Simulation summary

| Formula | Symmetry | Method | Average distance from Pd to its 5 nearest neighbors [Å] |
|---|---|---|---|
| PdNiGeSi | #6 | GGA-PBE | 2.531 |